When CH$_2$NC adsorbed on the N-terminated (10-11) surface of ε-TaN is calculated with rev-vdW-DF2, the shortest bond from adsorbate C to surface Ta is 2.06 Å, the shortest bond from adsorbate N to surface Ta is 2.12 Å, the longest C-N bond length within the adsorbate is 1.42 Å and the longest C-H bond length within the adsorbate is 1.10 Å.